## entrance-channel complex of the gas-phase BCl₃ + CH₃OH → BCl₂OCH₃ + HCl protolysis, multiplicity: singlet
ωB97X-D3(BJ) results
S − S(separated reactants) at 298 K and 1 bar: -153.5 J/(mol K)
overall charge on the first reactant's atoms by Hirshfeld (stockholder) partitioning: -0.37 e